DFT results

a-InGaZnO$_{4}$ (low density, 5.24 g/cc), nearest metal to an H on metal at an O vacancy holding one H (charge -1; with two electrons trapped on metals) by HSE06 ΔSCF on r2SCAN geometries (remark: not checked against measurements; a learned potential made the glass; some sites may ionize in a larger cell; most sites are probably less stable than at charge +1) => site-to-site variation (1σ) in the Zn 2p core-level shift across the 12 sites where the atom in question is Zn 0.36 eV